First-principles data

Task: estimate the r2SCAN result for a neutral Ni vacancy (V_Ni) (next to 3 Ni and 3 Si) in GeNi4SiSr2 [No. 164] (32-atom cell, chemical potentials of the pure elements).
Answer: formation energy 1.01 eV

Q: What does PBEsol give for a (10-10)-oriented surface of intermetallic La3Pd2CuAl3 [No. 189] (t_film = 12.5 Å)?
A: The surface formation energy is 1.24 J m-2.